Simulation summary

a shorted capacitor of tetragonal (P4mm) PbTiO3 (001) between V(001) electrodes, 16 cation planes thick, ending in TiO2 below and PbO above, bcc V strained to fit the film, abrupt single-domain model, polarized toward the top interface by RPBE on r2SCAN+rVV10 geometries (remark: not checked against measurements; the electrode is strained by up to 7.9%; carriers spilled into the film in r2SCAN+rVV10, so barriers and fields reflect a pinned band edge, not the interface) -> electric field across the film thickness (negative when opposing the polarisation) 0.3 MV/cm
CCHO/Mo(321) by rev-vdW-DF2 (remark: this method missed its lab check) -> ΔEf (vs. CH4(g), H2O(g), H2(g)) 0.77 eV